| Formula | Symmetry | Method | Result |
|---|---|---|---|
| Pd9Zr5P7 | Amm2 | r2SCAN | interband part of Im ε(ω) at a photon energy of 3 eV 14; interband part of Im ε(ω) at a photon energy of 5 eV 9.1 |
| Zn2PdZr | Pmmn | r2SCAN | interband part of Im ε(ω) at a photon energy of 3 eV 11; interband part of Im ε(ω) at a photon energy of 5 eV 14 |
| SnPd5Si | P4/mmm | r2SCAN | interband part of Im ε(ω) at a photon energy of 0.5 eV 19; interband part of Im ε(ω) at a photon energy of 0.75 eV 70; interband part of Im ε(ω) at a photon energy of 1 eV 83; interband part of Im ε(ω) at a photon energy of 1.25 eV 45; interband part of Im ε(ω) at a photon energy of 1.5 eV 34; interband part of Im ε(ω) at a photon energy of 2 eV 20 |
| ZnY4PSe2 | P2/m | r2SCAN | interband part of Im ε(ω) at a photon energy of 3 eV 7.1; interband part of Im ε(ω) at a photon energy of 5 eV 6.2 |
| La3Ag9Ga2 | Immm | r2SCAN | interband part of Im ε(ω) at a photon energy of 3 eV 6.5; interband part of Im ε(ω) at a photon energy of 5 eV 6.4 |
| Cu3Mg2 | Cmce | r2SCAN | interband part of Im ε(ω) at a photon energy of 0.5 eV 82; interband part of Im ε(ω) at a photon energy of 0.75 eV 68; interband part of Im ε(ω) at a photon energy of 1 eV 42; interband part of Im ε(ω) at a photon energy of 1.25 eV 22; interband part of Im ε(ω) at a photon energy of 1.5 eV 16; interband part of Im ε(ω) at a photon energy of 2 eV 7.0 |
| ordered Hf0.75Ti0.25N | Pm-3m | r2SCAN | interband part of Im ε(ω) at a photon energy of 0.5 eV 44; interband part of Im ε(ω) at a photon energy of 0.75 eV 15; interband part of Im ε(ω) at a photon energy of 1 eV 7.3; interband part of Im ε(ω) at a photon energy of 1.25 eV 5.3; interband part of Im ε(ω) at a photon energy of 1.5 eV 5.7; interband part of Im ε(ω) at a photon energy of 2 eV 2.0 |
| Au4NiMg3 | P4/mmm | r2SCAN | interband part of Im ε(ω) at a photon energy of 0.5 eV 96; interband part of Im ε(ω) at a photon energy of 0.75 eV 61; interband part of Im ε(ω) at a photon energy of 1 eV 37; interband part of Im ε(ω) at a photon energy of 1.25 eV 29; interband part of Im ε(ω) at a photon energy of 1.5 eV 24; interband part of Im ε(ω) at a photon energy of 2 eV 18 |
| Cu2InGe | P21/m | r2SCAN | interband part of Im ε(ω) at a photon energy of 3 eV 12; interband part of Im ε(ω) at a photon energy of 5 eV 5.7 |
| RhTi3 | Immm | r2SCAN | interband part of Im ε(ω) at a photon energy of 3 eV 15; interband part of Im ε(ω) at a photon energy of 5 eV 11 |
| Zn7Cu | Fm-3m | r2SCAN | interband part of Im ε(ω) at a photon energy of 0.5 eV 26; interband part of Im ε(ω) at a photon energy of 0.75 eV 37; interband part of Im ε(ω) at a photon energy of 1 eV 62; interband part of Im ε(ω) at a photon energy of 1.25 eV 49; interband part of Im ε(ω) at a photon energy of 1.5 eV 33; interband part of Im ε(ω) at a photon energy of 2 eV 13 |
| Al4Ag | I4/m | r2SCAN | interband part of Im ε(ω) at a photon energy of 0.5 eV 112; interband part of Im ε(ω) at a photon energy of 0.75 eV 82; interband part of Im ε(ω) at a photon energy of 1 eV 54; interband part of Im ε(ω) at a photon energy of 1.25 eV 32; interband part of Im ε(ω) at a photon energy of 1.5 eV 23; interband part of Im ε(ω) at a photon energy of 2 eV 25 |
| Zr2NiSi2 | C2/m | r2SCAN | interband part of Im ε(ω) at a photon energy of 3 eV 14; interband part of Im ε(ω) at a photon energy of 5 eV 11 |
| ZnAu2La3 | P4/mmm | r2SCAN | interband part of Im ε(ω) at a photon energy of 3 eV 5.5; interband part of Im ε(ω) at a photon energy of 5 eV 9.3 |
| Ir5FeSc2B2 | P4/mbm | r2SCAN | interband part of Im ε(ω) at a photon energy of 3 eV 20; interband part of Im ε(ω) at a photon energy of 5 eV 12 |
| Ca3Ga2 | C2/c | r2SCAN | interband part of Im ε(ω) at a photon energy of 3 eV 5.4; interband part of Im ε(ω) at a photon energy of 5 eV 5.5 |
| AuAgTl2Te2 | P-6m2 | r²SCAN+rVV10 | interband part of Im ε(ω) at a photon energy of 3 eV 17; interband part of Im ε(ω) at a photon energy of 5 eV 8.0 |
| SrNiPd2In4 | R-3m | r2SCAN | interband part of Im ε(ω) at a photon energy of 0.5 eV 47; interband part of Im ε(ω) at a photon energy of 0.75 eV 41; interband part of Im ε(ω) at a photon energy of 1 eV 23; interband part of Im ε(ω) at a photon energy of 1.25 eV 18; interband part of Im ε(ω) at a photon energy of 1.5 eV 14; interband part of Im ε(ω) at a photon energy of 2 eV 12 |
| RhNiFe6 | Cmmm | r2SCAN | interband part of Im ε(ω) at a photon energy of 3 eV 17; interband part of Im ε(ω) at a photon energy of 5 eV 6.0 |
| SrMgPd5P2 | P4/mmm | r2SCAN | interband part of Im ε(ω) at a photon energy of 0.5 eV 47; interband part of Im ε(ω) at a photon energy of 0.75 eV 49; interband part of Im ε(ω) at a photon energy of 1 eV 38; interband part of Im ε(ω) at a photon energy of 1.25 eV 35; interband part of Im ε(ω) at a photon energy of 1.5 eV 31; interband part of Im ε(ω) at a photon energy of 2 eV 19 |
| Sc3NiIr2Sn3 | P-62m | r2SCAN | interband part of Im ε(ω) at a photon energy of 3 eV 20; interband part of Im ε(ω) at a photon energy of 5 eV 11 |
| YZr8 | I4/mmm | r2SCAN | interband part of Im ε(ω) at a photon energy of 3 eV 15; interband part of Im ε(ω) at a photon energy of 5 eV 6.3 |
| Sn2Al4Ac3 | C2/m | r2SCAN | interband part of Im ε(ω) at a photon energy of 0.5 eV 13; interband part of Im ε(ω) at a photon energy of 0.75 eV 17; interband part of Im ε(ω) at a photon energy of 1 eV 26; interband part of Im ε(ω) at a photon energy of 1.25 eV 35; interband part of Im ε(ω) at a photon energy of 1.5 eV 30; interband part of Im ε(ω) at a photon energy of 2 eV 17 |
| Al4Ti3C6 | R-3m | r2SCAN | interband part of Im ε(ω) at a photon energy of 0.5 eV 6.9; interband part of Im ε(ω) at a photon energy of 0.75 eV 15; interband part of Im ε(ω) at a photon energy of 1 eV 13; interband part of Im ε(ω) at a photon energy of 1.25 eV 21; interband part of Im ε(ω) at a photon energy of 1.5 eV 16; interband part of Im ε(ω) at a photon energy of 2 eV 7.0 |